First-principles data

formula  system  functional  remark  result
amorphous In-Ga-Zn-O (In:Ga:Zn = 2:2:1)  O atom (bonded to 2 In and 1 Ga; 3.76 Å from the defect) at interstitial H (charge -1; as H on metal; nearest metals In at 1.7 Å, Ga at 2.5 Å, Ga at 2.6 Å, Ga at 3.3 Å and Ga at 3.3 Å)  DFT-r2SCAN  such values missed their lab check; a learned potential made the glass; the structure isn't a minimum in HSE06; usually not the lowest form at this charge  C_Q(¹⁷O) 4.54 MHz; electric-field-gradient (EFG) asymmetry η 0.35
amorphous In-Ga-Zn-O (In:Ga:Zn = 1:2:1)  O atom (bonded to 1 In, 1 Ga and 1 Zn; 3.45 Å from the defect) at interstitial H (charge -1; as H on metal; nearest metals Zn at 1.8 Å, In at 1.9 Å, Zn at 2.8 Å, Ga at 3.0 Å and Zn at 3.2 Å)  HSE06 on r2SCAN geometries  such values missed their lab check; a learned potential made the glass; usually not the lowest form at this charge; includes a lasting rearrangement of the glass  C_Q(¹⁷O) 5.23 MHz
amorphous InGaZnO<sub>4</sub> quenched at 3 K/ps  O atom (bonded to 1 In and 3 Zn; 3.05 Å from the defect) at an O vacancy (charge +2; the missing O was bonded to 2 In and 1 Ga; nearest metals In at 2.5 Å, In at 2.6 Å, Ga at 2.6 Å, Ga at 3.2 Å and Zn at 3.2 Å)  LAK on r2SCAN geometries  such values missed their lab check; a learned potential made the glass  C_Q(¹⁷O) 3.39 MHz
amorphous In<sub>2</sub>O<sub>3</sub> (a-In<sub>2</sub>O<sub>3</sub>)  O atom (bonded to 3 In at 2.06 to 2.21 Å), sample 4, generated by quenching, no defect introduced  DFT-r2SCAN  such values missed their lab check; a learned potential made the glass  C_Q(¹⁷O) 4.69 MHz; electric-field-gradient (EFG) asymmetry η 0.10
amorphous In-Ga-Zn-O (In:Ga:Zn = 4:2:3)  O atom (bonded to 1 Ga and 2 Zn at 1.85 to 1.93 Å), sample 2, generated by quenching, no defect introduced  DFT-r2SCAN  such values missed their lab check; a learned potential made the glass  C_Q(¹⁷O) 5.87 MHz; electric-field-gradient (EFG) asymmetry η 0.76
amorphous In-Ga-Zn-O (In:Ga:Zn = 1:3:2)  O atom (bonded to 1 In, 1 Ga and 2 Zn at 1.89 to 2.33 Å), sample 2, generated by quenching, no defect introduced  HSE06 on r2SCAN geometries  such values missed their lab check; a learned potential made the glass; the sign means little, as η is near 1  C_Q(¹⁷O) -3.84 MHz
amorphous In-Ga-Zn oxide (In:Ga:Zn = 1:4:1)  O atom (bonded to 2 In and 1 Ga at 1.87 to 2.08 Å), defect-free, quenched sample 2  LAK on r2SCAN geometries  such values missed their lab check; a learned potential made the glass  C_Q(¹⁷O) 4.05 MHz
In-Zn-O in the amorphous phase (In:Zn at. ratio 1:1)  O atom (bonded to 2 In and 2 Zn; 2.96 Å from the defect) at interstitial H (charge -1; as a hydroxyl; nearest metals Zn at 2.2 Å, Zn at 2.4 Å, In at 2.6 Å, In at 2.6 Å and In at 2.7 Å)  LAK on r2SCAN geometries  such values missed their lab check; a learned potential made the glass; metals trap two of the electrons, and in HSE06 such forms are almost never as stable as charge +1; includes a lasting rearrangement of the glass  C_Q(¹⁷O) 2.17 MHz
amorphous In-Ga oxide (In:Ga = 1:1)  O atom (bonded to 3 In and 1 Ga; 2.85 Å from the defect) at interstitial H (charge -1; as H on metal; nearest metals Ga at 1.7 Å, In at 2.0 Å, Ga at 3.3 Å, In at 3.3 Å and In at 3.4 Å)  HSE06 on r2SCAN geometries  such values missed their lab check; a learned potential made the glass; usually not the lowest form at this charge  C_Q(¹⁷O) 2.53 MHz
amorphous In-Ga-Zn oxide (In:Ga:Zn = 1:1:4)  O atom (bonded to 1 In and 3 Zn; 3.02 Å from the defect) at interstitial H (charge -1; as H on metal; nearest metals Zn at 1.6 Å, Zn at 1.9 Å, Zn at 2.6 Å, Zn at 2.8 Å and Zn at 2.9 Å)  HSE06 on r2SCAN geometries  such values missed their lab check; a learned potential made the glass; usually not the lowest form at this charge; includes a lasting rearrangement of the glass  C_Q(¹⁷O) 2.35 MHz
In-Zn-O in the amorphous phase (In:Zn at. ratio 2:1)  O atom (bonded to 4 In at 2.12 to 2.24 Å), sample 2, generated by quenching, no defect introduced  LAK on r2SCAN geometries  such values missed their lab check; a learned potential made the glass  C_Q(¹⁷O) -1.94 MHz
amorphous In-Ga-Zn-O (In:Ga:Zn = 3:1:2)  O atom (bonded to 2 In and 1 Ga; 3.35 Å from the defect) at interstitial H (charge +1; as a hydroxyl; nearest metals Zn at 2.5 Å, Ga at 2.5 Å, In at 2.6 Å, In at 2.8 Å and In at 2.9 Å)  LAK on r2SCAN geometries  such values missed their lab check; a learned potential made the glass  C_Q(¹⁷O) 4.65 MHz